Calculated properties

RhIrBaSi<sub>2</sub> (space group I-4m2, #119), neutral missing Rh atom, simulation box of 25 atoms
functional: MS-PBEl
density of electronic states g(E) within roughly 0.4 eV on either side of the Fermi level: 0.295 states/eV per atom